Simulation summary

Task: estimate the r2SCAN with spin–orbit coupling result for conduction-band electrons in LaY₂N₃ (C2/m, No. 12) (remark: The undoped crystal's own electrons and holes change the coefficient by 10 μV/K or more up to 10¹⁸ per cm³ at 600 K and up to 10¹⁹ at 900 K, and the second set's often at heavier doping and lower temperature too. Those values hang on the gap, and on giving electrons and holes the same relaxation time. r2SCAN usually makes a gap too narrow. HSE06 gives these bands a gap of 1.04 eV).
Answer: Seebeck coefficient at 900 K and a carrier concentration of 1e+18 cm⁻³ -214 μV K⁻¹, Seebeck coefficient at 900 K and a carrier concentration of 1e+19 cm⁻³ -327 μV K⁻¹, Seebeck coefficient at 900 K and a carrier concentration of 1e+20 cm⁻³ -206 μV K⁻¹ and Seebeck coefficient at 900 K and a carrier concentration of 1e+21 cm⁻³ -67 μV K⁻¹

Task: estimate the HSE06 with spin–orbit coupling result for conduction-band electrons in LiSiBO₄ (I4̄, No. 82).
Answer: Seebeck coefficient at 900 K and a carrier concentration of 1e+18 cm⁻³ -564 μV K⁻¹, Seebeck coefficient at 900 K and a carrier concentration of 1e+19 cm⁻³ -367 μV K⁻¹ and Seebeck coefficient at 900 K and a carrier concentration of 1e+20 cm⁻³ -181 μV K⁻¹

Task: estimate the r2SCAN with spin–orbit coupling result for electrons in In3GeO6 (Cmc21) (remark: The undoped crystal's own electrons and holes change the coefficient by 10 μV/K or more up to 10²¹ per cm³ at 300 K, up to 10²¹ at 600 K and up to 10²¹ at 900 K, and the second set's often at heavier doping and lower temperature too. Those values, of which some even have their sign reversed, hang on the overlap, and on giving electrons and holes the same relaxation time. r2SCAN can close a real gap. HSE06 gives these bands no gap).
Answer: Seebeck coefficient at 900 K and a carrier concentration of 1e+18 cm⁻³ -2 μV K⁻¹, Seebeck coefficient at 900 K and a carrier concentration of 1e+19 cm⁻³ -2 μV K⁻¹, Seebeck coefficient at 900 K and a carrier concentration of 1e+20 cm⁻³ -2 μV K⁻¹ and Seebeck coefficient at 900 K and a carrier concentration of 1e+21 cm⁻³ 2 μV K⁻¹

Q: What does HSE06 with spin–orbit coupling give for electrons in Ba2LaAg5S6 (C2/m)?
A: The Seebeck coefficient at 900 K and a carrier concentration of 1e+18 cm⁻³ is -598 μV K⁻¹, the Seebeck coefficient at 900 K and a carrier concentration of 1e+19 cm⁻³ is -400 μV K⁻¹, the Seebeck coefficient at 900 K and a carrier concentration of 1e+20 cm⁻³ is -206 μV K⁻¹ and the Seebeck coefficient at 900 K and a carrier concentration of 1e+21 cm⁻³ is -54 μV K⁻¹.